DFT results

compound & symmetry & system & theory & remark & result \\
\hline
Se3 Te5 Zr4 & Pm & - & MS0 & - & density of states within about 0.4 eV of the Fermi level 0.227 states/eV per atom \\
Ag1 Au5 & Cmmm & - & r2SCAN & doubtful & density of states within about 0.4 eV of the Fermi level 0.252 states/eV per atom \\
Ce1 Fe2 P2 & I4/mmm & La$_\text{Ce}$, 1 out of 5 & HSE06 & - & density of states within about 0.4 eV of the Fermi level 0.403 states/eV per atom \\
Al1 Pd2 Sr1 & R-3m & La$_\text{Sr}$, 1 out of 8 & r2SCAN & - & density of states within about 0.4 eV of the Fermi level 0.428 states/eV per atom \\
CaLa3Te4 & P63/mmc & - & HSE06 & - & density of states within about 0.4 eV of the Fermi level 0.472 states/eV per atom \\
MoAl5 & P6322 & Na substituting for Al (site 1 of 3), 1 in 40 & HSE12s & - & density of states within about 0.4 eV of the Fermi level 0.165 states/eV per atom \\
Au1 Mg1 O6 Se2 & P-1 & neutral V$_\text{O}$ (2-fold site), 30-atom host supercell & PBEsol & doubtful: it relaxed to a cell whose proportions differ from the given one's by over 8% & density of states within about 0.4 eV of the Fermi level 0.174 states/eV per atom \\
Ca2MgRh4As3 & P-4m2 & Bi substituting for As (4-fold site), 1 in 12 & HSEsol & - & density of states within about 0.4 eV of the Fermi level 0.337 states/eV per atom \\
Ir1 Ni1 Y2 & Fm-3m & Hf$_\text{Y}$, 1 out of 16 & HISS & - & density of states within about 0.4 eV of the Fermi level 0.409 states/eV per atom \\
Hf2 O8 Ta1 Ti1 & C222 & - & optPBE-vdW & - & density of states within about 0.4 eV of the Fermi level 0.306 states/eV per atom; spin polarisation near the Fermi level 68.89 %; largest spin moment on one atom 0.768 μB \\
antiperovskite La$_3$InO & - & - & HISS & - & density of states within about 0.4 eV of the Fermi level 0.504 states/eV per atom \\
Ag1 Cu2 & C2/m & Au$_\text{Ag}$ (13-fold site), 1 out of 12 & PBEsol & - & density of states within about 0.4 eV of the Fermi level 0.301 states/eV per atom \\